formula & case & method & remark & lower limit of log10 of the uptake-rate ratio Ru(0001)/HfO$_{2}$ at 150 °C & upper limit of the log10 uptake-rate ratio Ru(0001)/HfO$_{2}$ at 150 °C \\
\hline
pristine Ru(0001) compared to a-HfO$_{2}$ with a surface OH density of 6.7 per nm² & initial uptake of bis(ethylcyclopentadienyl)ruthenium after the inhibitor (dimethylamino)trimethylsilane (100 Pa; a layer with a one-molecule gap in each cell wherever it stays), precursor at 10 Pa & transition-state theory on optB88-vdW//r2SCAN+rVV10 (no better than guessing on published processes) & r2SCAN+rVV10 missed its lab check on sticking probabilities; first steps on ideal surfaces, not a film's selectivity; one patch of a glass that a learned potential made; the limits are for a further step that takes 1 s or no time; this approach missed its lab check on selectivity; uptake on HfO2 is rough; uptake on Ru(0001) may be too high & 0.0 & 18.7 \\